Calculated properties

B2H6/β-Si3N4(0001) adsorption system, bare surface, 0.67 intact molecules per nm² / r2SCAN+rVV10 (remark: the surface is metastable, as it has a lower form; at best metastable, as a reacted form is lower in r2SCAN+rVV10) / shortest bond from adsorbate H to surface Si: 1.70 Å / largest change in B-H bond length on adsorption: 0.056 Å